Simulation summary

r2SCAN predicts that BaGd2ZnO5 (Pnma) (remark: the magnetic order is undecided) has a largest atomic moment of 6.87 μB, a magnetisation of 0.00 T and a lead of parallel spins over the best other order of -3 meV per magnetic atom.

r2SCAN+rVV10 gives Mg₃ZnTe₄ (P-4m2) a volume of 32.0 Å³ per atom.

a search for surface states (r2SCAN) gives wurtzite-derived Zn₂PN₃ a calculated reach of empty surface states into the gap of 0.15 eV, a calculated reach of filled surface states into the gap of 0.04 eV and a calculated part of the gap that surface states fill of 0.19 eV.

r2SCAN+rVV10 gives a (0001) slab of InGeTe₃ (R-3) a semilocal ionisation energy of 5.41 eV and a semilocal electron affinity of 4.69 eV.

r2SCAN predicts that Ir2Zn2B (Cmcm) has a density of 13.81 g/cm³, an energy above competing phases of -10 meV/atom, a cohesive energy of 5.01 eV/atom and a states at Fermi level of 0.24 per eV per atom.

the study of a defect (r2SCAN+rVV10, along one configuration coordinate) predicts that an As substitutional on Te (As_Te) in MgCd₃Te₄ (Amm2) has a width of the defect's emission band at half its height, at 300 K of 0.28 eV and a defect's Huang-Rhys factor of 10.1.

r2SCAN gives a Co interstitial defect (Coᵢ) in Ir₂BeGa (Fm-3m) (remark: with one Be atom pushed out of its site) a binding energy of one added Co atom of -4.35 eV and a volume that one added Co atom takes up of 16.3 Å³.

r2SCAN predicts that a (110) slab of Fe₅AlSi₄ (P4/mmm) (treated as non-magnetic) has a surface energy of 2.30 J/m².